{"formula": "Sr2VWO6", "sg": "C2/m", "xc": "r²SCAN+U and HSE06", "frequency ω of the strongest infrared-active mode [cm-1]": 586, "IR intensity of the most intense mode [km/mol]": 2313, "total integrated IR intensity [km/mol]": 12815, "maximum polar-mode LO frequency ω_LO [cm-1]": 775}
{"formula": "W2OF8", "sg": "P1", "xc": "r²SCAN+U+rVV10 and HSE06", "frequency ω of the strongest infrared-active mode [cm-1]": 390, "IR intensity of the most intense mode [km/mol]": 472, "total integrated IR intensity [km/mol]": 3620, "maximum polar-mode LO frequency ω_LO [cm-1]": 925}